Simulation summary

When MgMoO (P4/mmm) is calculated with DFT-r2SCAN (remark: the magnetic order is undecided), the magnetic moment per atom is 0.05 μB/atom. We ran DFT-r2SCAN on NiAlSb (F-43m) and found that its magnetic moment per atom is 0.00 μB/atom. We ran DFT-r2SCAN on ScIn3O3 (P-3m1) and found that its magnetic moment per atom is 0.00 μB/atom. We ran r2SCAN+rVV10 on CuRu2OI6 (Cm) (remark: the magnetic order is undecided) and found that its magnetic moment per atom is 0.10 μB/atom. When rock-salt tin monophosphide is calculated with r2SCAN+rVV10, the magnetic moment per atom is 0.00 μB/atom. When Rb2HgP (R-3m) is calculated with r2SCAN+rVV10, the magnetic moment per atom is 0.00 μB/atom. We ran r2SCAN+rVV10 on LaCu3Sb2 (P21/m) and found that its magnetic moment per atom is 0.00 μB/atom. When BiIn3Te6 (P-31c) is calculated with r2SCAN+rVV10, the magnetic moment per atom is 0.00 μB/atom. We ran r2SCAN+rVV10 on YMgSiH (Pnma) and found that its magnetic moment per atom is 0.00 μB/atom. We ran HSE06+D3 on Sc(AsF6)F2 (P-1) and found that its magnetic moment per atom is 0.00 μB/atom. When GaO(CO2)F (P63mc) is calculated with r2SCAN+rVV10, the magnetic moment per atom is 0.00 μB/atom. When TaPd2Ge3 (P212121) is calculated with DFT-r2SCAN, the magnetic moment per atom is 0.00 μB/atom.